Simulation summary

At the rev-vdW-DF2 level, atomic carbon adsorbed on iridium (111) with CH preadsorbed at 3.9 per nm² (lateral cell area: 1.03 nm²) shows a net Bader charge of the adsorbate of -0.46 e, a ΔΦ_ads of 0.04 eV and a highest harmonic vibrational frequency of the adsorbate of 607 cm-1.